compound; symmetry; system; method; remark; result
SnSi3CGe3; Cm, #8; -0.75% biaxial strain in the (001) plane; DFT-PBE; doubtful: the gap is so narrow that the bands may be inverted; hole effective mass (harmonic mean over directions) 0.171 m_e
Ti2Si3C5; P3m1, #156; -1% uniaxial strain along [0001]; DFT-PBEsol; doubtful; hole effective mass (harmonic mean over directions) 2.137 m_e
InAg3Li4S4; P-43m, #215; -; DFT (LDA); -; hole effective mass (harmonic mean over directions) 1.215 m_e
MgSn2Zn5Te8; P3m1, #156; -; DFT-PBE; -; hole effective mass (harmonic mean over directions) 0.471 m_e
BaPbZr2O6; Cm, #8; -; DFT (LDA); doubtful; hole effective mass (harmonic mean over directions) 1.607 m_e
orthorhombic tridymite (silica); C222_1, #20; +1.5% uniaxial strain along [010]; revPBE+D3(BJ); doubtful; hole effective mass (harmonic mean over directions) 2.422 m_e
SnGe2O6; C2; -; DFT-PBEsol; doubtful; hole effective mass (harmonic mean over directions) 5.309 m_e
PbSn4S2Te3; I4mm, #107; -; DFT-r2SCAN; doubtful: the gap is so narrow that the bands may be inverted; hole effective mass (harmonic mean over directions) 0.180 m_e
MgSnO2; P4/nmm, #129; -; r2SCAN+rVV10; -; hole effective mass (harmonic mean over directions) 0.886 m_e
NaZnHCl2; Pmmm; at 5 GPa; DFT-PBE; -; hole effective mass (harmonic mean over directions) 1.123 m_e
NaBaZrBiO6; P4/nmm, #129; -0.5% uniaxial strain along [110]; DFT-PBE; doubtful; hole effective mass (harmonic mean over directions) 1.469 m_e
AlB2N2P; P3m1, #156; -; DFT-r2SCAN; doubtful; hole effective mass (harmonic mean over directions) 0.366 m_e
ordered CdSe0.25S0.75; P-43m, #215; -; DFT-PBEsol; -; hole effective mass (harmonic mean over directions) 0.235 m_e
TaNb2VO10; Pm, #6; -; RPBE; -; hole effective mass (harmonic mean over directions) 2.645 m_e
hexagonal tungsten trioxide; P6/mmm, #191; -0.5% uniaxial strain along [11-20]; DFT-PBE; doubtful; hole effective mass (harmonic mean over directions) 1.928 m_e
BaSr2Ti3O9; P-3m1, #164; -1% biaxial strain in the (0001) plane; DFT-PBE; -; "hole effective mass (harmonic mean over directions) 1.152 m_e; ΔE vs. the undeformed cell 3.049 meV atom⁻¹; mean biaxial stress (tension positive) -3.696 GPa"
BaSc2SnO6; R32, #155; -; DFT-r2SCAN; doubtful; hole effective mass (harmonic mean over directions) 1.895 m_e
Ta3VO10; Amm2; -0.8% biaxial strain in the (001) plane; DFT-PBEsol; doubtful; hole effective mass (harmonic mean over directions) 2.825 m_e
H4MnO2BrCl; Cm, #8; -; MS2; doubtful; hole effective mass (harmonic mean over directions) 1.899 m_e
ordered RbCl0.6Br0.4; Immm, #71; +1% biaxial strain in the (001) plane, other dimensions held; optB88-vdW; doubtful; hole effective mass (harmonic mean over directions) 1.998 m_e
CaPbZr2O6; Amm2; at 8 GPa; DFT-PBEsol; -; hole effective mass (harmonic mean over directions) 0.531 m_e
sinoite (disilicon dinitride oxide); -; +2% uniaxial strain along [100], other dimensions held; BLYP+D3; -; hole effective mass (harmonic mean over directions) 1.832 m_e
Fe2Si3; P-4c2; -; DFT-PBEsol; doubtful: the gap is so narrow that the bands may be inverted; hole effective mass (harmonic mean over directions) 0.547 m_e
W2Mo2Se3Te5; P3m1, #156; +2.25% shear strain between [1-100] and [0001]; rev-vdW-DF2; -; "hole effective mass (harmonic mean over directions) 1.819 m_e; ΔE vs. the undeformed cell 0.719 meV atom⁻¹; shear stress 0.435 GPa"